{"formula": "(110) tetragonal Al1 V4 surface", "sg": "I4/mmm", "xc": "DFT (r2SCAN)", "E_vac − EF [eV]": 4.5}
{"formula": "(001) γ2′-AuCd surface", "xc": "DFT (r2SCAN)", "E_vac − EF [eV]": 4.5}
{"formula": "(103) tetragonal Pd2 Sc1 Si2 surface", "sg": "I4/mmm", "xc": "DFT (r2SCAN)", "E_vac − EF [eV]": 4.3}